DFT results

| crystal | space group | case | theory | remark | result |
|---|---|---|---|---|---|
| orthorhombic Nd2MnN3 | Immm, #71 | - | DFT (r2SCAN) | 4f moments left out | maximum local magnetic moment 2.86 μB; μ_0M 0.00 T; magnetic energy difference ΔE = E_other − E_FM (lowest-energy other order) -191 meV per magnetic atom |
| cubic Ca6VO8 | Fm-3m, #225 | - | DFT (r2SCAN) | the magnetic order is undecided | maximum local magnetic moment 0.79 μB; μ_0M 0.00 T; magnetic energy difference ΔE = E_other − E_FM (lowest-energy other order) -1 meV per magnetic atom |
| Al2ZrO5 | Cmcm | - | DFT (r2SCAN) | - | ΔE_f -3.36 eV atom⁻¹ |
| Ca3La2Ag3GaF18 | P1 | no spin | PBE0 | - | computed E_g 5.37 eV |